We ran r2SCAN meta-GGA on BaCuMg (#129) (-2% (001) biaxial strain) and found that its volume per atom is 30 Å³/atom.
When BiF6NS2 (#65) is calculated with DFT-LDA (remark: doubtful: it relaxed to a cell whose proportions differ from the given one's by over 8%), the volume per atom is 15 Å³/atom.
When scheelite-type BaO4W (+2% (100) biaxial strain) is calculated with HSE06 hybrid DFT, the volume per atom is 17 Å³/atom.
When Co2S (Cmcm) is calculated with DFT-LDA, the D(E) averaged from about 0.2 eV below to about 0.2 eV above EF is 0.932 states/eV per atom.
We ran DFT (PBEsol) on CrPd8 (#139) (AFM stacking of FM (001) layers) and found that its a-axis length is 8.187 angstrom, its unit-cell parameter c is 3.847 angstrom, its mass per unit volume is 11.64 g cm⁻³ and its mean nearest-neighbour distance is 2.688 angstrom.
We ran MACE-MPA-0 (machine-learned potential) on B4Cr2Zr (#71) and found that its lowest optical phonon frequency at Γ (imaginary shown as negative) is 196.4 cm⁻¹.
We ran DFT (PBEsol) on GaO3Sn (#162) (remark: without LO-TO splitting) and found that its highest optical phonon frequency at Γ is 710 cm⁻¹.
We ran Tersoff (force field) on CSi7 (#6) (at a pressure of 5 GPa) and found that its volume per atom is 16 Å³/atom.
We ran EAM (force field) on Al2Ni5Pd (#139) and found that its elastic tensor component C44 is 54.31 GPa, its Poisson's ratio (Hill) is 0.327, its aggregate compressional wave velocity VP is 4.242 km s⁻¹, its shear sound speed (polycrystalline) is 2.151 km s⁻¹ and its θD from the mean sound velocity is 306.2 K.
When Cd2SiGeP3As (P1) is calculated with DFT (PBEsol), the formation enthalpy is -0.1 eV atom⁻¹.
When Fe2P2U (#129) is calculated with MACE-MPA-0 (machine-learned potential), the volume per atom is 13 Å³/atom.
When CoFeNi6 (#63) (+1% equibiaxial strain in (010), other strain components zero) is calculated with PBEsol+DMFT, the highest long-lived on-site d-electron moment in the paramagnetic (PM) phase is 2.574 μ_B and the maximum short-time (τ = 0) d-shell moment is 2.784 μ_B.
We ran MACE-MPA-0 (machine-learned potential) on Au6CrPd2 (#12) and found that its lowest optical phonon frequency at Γ (imaginary shown as negative) is 69.46 cm⁻¹.
We ran MACE-MPA-0 (machine-learned potential) on MoN4Ru2V (#156) (remark: without LO-TO splitting) and found that its highest optical phonon frequency at Γ is 507 cm⁻¹.
When CaNiO3 (#186) is calculated with r2SCAN+rVV10, the formation enthalpy is -1.9 eV atom⁻¹.
We ran SOGGA11 on Cr5NiTe8 (#10) and found that its magnetic moment per atom is 1.0 μ_B/atom.
When ordered Mg0.25Cd0.25Hg0.5S (#25) is calculated with B3LYP, the calculated minimum direct energy gap is 1.940 eV.
We ran PBEsol+D3 on AuNaSe2Te (#15) (remark: doubtful: it relaxed to a cell whose proportions differ from the given one's by over 8%) and found that its volume per atom is 25 Å³/atom.
We ran DFT (PBEsol) on Ba3Ce4O9 (#146) and found that its calculated VBM–CBM gap is 0.0 eV.
We ran optB88-vdW on BaO3Zn2 (#71) and found that its shear sound speed (polycrystalline) is 2.856 km s⁻¹ and its θD from the mean sound velocity is 398.4 K.
When IrPt2Al4 (C2/m) is calculated with DFT (PBEsol), the a-axis length is 13.34 angstrom, the lattice constant b is 2.915 angstrom, the unit-cell parameter c is 6.288 angstrom, the mass per unit volume is 10.62 g cm⁻³, the mean nearest-neighbour distance is 2.495 angstrom and the conventional-cell β is 118.0 deg.
When Al3Fe2Hf3Rh (#189) is calculated with optB86b-vdW, the calculated VBM–CBM gap is 0.0 eV.
We ran AM05 on Pb3SSeTe (#12) (-1.2% (100) biaxial strain) and found that its effective mass of electrons is 0.13 m_0.
When Rh7Ge (Pmm2) is calculated with AM05 (remark: doubtful: it includes the strain energy of another functional's geometry), the formation enthalpy is -0.1 eV atom⁻¹.